WC gives Mg2In2O5 in P63/mmc (remark: doubtful) a direction-averaged hole mass mh (harmonic mean) of 3.609 m0.
r2SCAN+D3(BJ) gives C18H16O4S2 in P21/c (P = 4 GPa) a direction-averaged hole mass mh (harmonic mean) of 1.948 m0.
HSE06 hybrid DFT predicts that HgTlN3O6 in R3 (remark: doubtful) has a direction-averaged hole mass mh (harmonic mean) of 1.341 m0.
rev-vdW-DF2 predicts that SrBi2O4 in C2/m (remark: doubtful) has a direction-averaged hole mass mh (harmonic mean) of 2.236 m0.
r2SCAN+D3(BJ) gives C2H4O2SSe in Pc (P = 6 GPa) a direction-averaged hole mass mh (harmonic mean) of 1.144 m0.
r2SCAN+D3(BJ) gives SiF4 in C2/c (-1% isotropic strain within the (001) plane) (remark: doubtful) a direction-averaged hole mass mh (harmonic mean) of 6.708 m0.
r2SCAN meta-GGA predicts that ScHOSe in P21/m has a direction-averaged hole mass mh (harmonic mean) of 0.667 m0, a G_VRH of 33.10 GPa, an E_Hill of 87.02 GPa, a VRH Poisson's ratio of 0.315 and a polycrystalline longitudinal sound velocity of 5.486 km/s.
HSE06 hybrid DFT gives B8 BaO (-3% isotropic strain within the (10-10) plane) (remark: doubtful: two programs disagree under PBEsol) a direction-averaged hole mass mh (harmonic mean) of 0.894 m0.
rVV10 gives C16H6Cl2N4 in P21/c (P = 1 GPa) (remark: doubtful: the cell may not be fully relaxed) a direction-averaged hole mass mh (harmonic mean) of 2.376 m0.
LAK gives CoBiS3 in C2/m (remark: doubtful) a direction-averaged hole mass mh (harmonic mean) of 1.450 m0.
r2SCAN meta-GGA predicts that LaBiAl2O6 in P-3m1 has a direction-averaged hole mass mh (harmonic mean) of 1.964 m0 and a median of the optical transition energies of 8.368 eV.
DFT (PBEsol) predicts that ordered Sn0.5Ge0.5Se0.25Te0.75 in Cm (remark: doubtful: the gap is so narrow that the bands may be inverted) has a direction-averaged hole mass mh (harmonic mean) of 0.098 m0.
rVV10 predicts that C2H6S6 in P21/c has a direction-averaged hole mass mh (harmonic mean) of 2.928 m0.
WC predicts that delafossite AgGaO2 in R-3m (uniaxial strain ε = -0.8% along [0001]) (remark: doubtful) has a direction-averaged hole mass mh (harmonic mean) of 0.682 m0.
DFT (PBEsol) predicts that K2PbHfSe4 in P2/m has a direction-averaged hole mass mh (harmonic mean) of 0.348 m0, a G_VRH of 23.16 GPa, an E_Hill of 57.80 GPa, a VRH Poisson's ratio of 0.248 and a polycrystalline longitudinal sound velocity of 3.461 km/s.
DFT (PBEsol) gives Na2SrSiSe4 in I-42m a direction-averaged hole mass mh (harmonic mean) of 0.939 m0.
r2SCAN meta-GGA gives Ba4AgAuO6 in Cmcm (at 20 GPa) a direction-averaged hole mass mh (harmonic mean) of 0.608 m0.
DFT (PBEsol) gives K2BaMnV2O8 in P-3m1 (+1% biaxial strain in the (11-20) plane) (remark: doubtful) a direction-averaged hole mass mh (harmonic mean) of 6.938 m0.
AM05 predicts that SiSe2 in C2221 (remark: doubtful) has a direction-averaged hole mass mh (harmonic mean) of 2.490 m0.
r2SCAN meta-GGA predicts that ordered In0.75Ga0.125Al0.125N in P3m1 (+1.2% isotropic strain within the (0001) plane) has a direction-averaged hole mass mh (harmonic mean) of 0.227 m0, a ΔE vs. the undeformed cell of 3.597 meV atom⁻¹ and an average in-plane stress (tensile positive) of 3.477 GPa.
TM gives ScGa5B2N8 in P3m1 (remark: doubtful: the cell isn't fully relaxed) a direction-averaged hole mass mh (harmonic mean) of 0.678 m0.
LAK gives CaZn3O4 in Cm (remark: doubtful) a direction-averaged hole mass mh (harmonic mean) of 0.968 m0.
r2SCAN+rVV10 gives C8H2Cl4O4 in C2/m (P = 4.5 GPa) (remark: doubtful) a direction-averaged hole mass mh (harmonic mean) of 3.094 m0.
rVV10 predicts that alpha-CF4 in C2/c (P = 1 GPa) (remark: doubtful: two programs disagree under rVV10) has a direction-averaged hole mass mh (harmonic mean) of 6.709 m0.